When a defect pair of sulfur replacing oxygen and carbon replacing oxygen (SO–CO) in monoclinic hafnium oxide (charge +4, at a 3-fold site of O, C1 symmetry, local vibrational mode: the 3rd highest of 3) is calculated with r²SCAN (remark: its lab check passed, but had no case like this; may lie within the host's longitudinal optical band), the change in harmonic wavenumber when the defect's carbon-12 atom is replaced by carbon-13 is -3.8 1/cm.
When Bi on Si's site next to interstitial N in diamond cubic Si [Fd-3m] (charge 0, Cs symmetry, local vibrational mode: the 2nd highest of 3) is calculated with r²SCAN, the harmonic ¹⁴N → ¹⁵N isotope shift for the defect N atom is -14.7 1/cm and the harmonic frequency shift on substituting ³⁰Si for ²⁸Si at a neighboring site 1.74 Å from the defect N atom is -5.0 1/cm.